DFT results

[PET-OMat-S+D3(BJ) (machine-learned potential)] Ga4In2AsP3Sb2 [C2]: formation enthalpy = -0.17 eV atom⁻¹
[RPA@r2SCAN] AlRuY [P-6m2]: formation enthalpy = -0.44 eV atom⁻¹
[PBEsol] Al2GaAs3 [P3m1]: formation enthalpy = -0.39 eV atom⁻¹
[r2SCAN] MoScN3 [Ama2]: formation enthalpy = -0.99 eV atom⁻¹